DFT results

AuCoS₂ [R-3m]; HSE06 hybrid DFT; theoretical direct gap Eg,dir: 2.724 eV